Q: What does DFT (PBEsol) give for a (10-10)-oriented Ga1 O2 Pd1 surface (R-3m) (8.4 Å thick)?
A: The surface energy is 1.75 J/m2.

Task: estimate the DFT (PBEsol) result for a (110)-oriented Au1 Ca1 In1 Mg1 surface (Cmc21) (8.2 Å thick).
Answer: surface energy 1.06 J/m2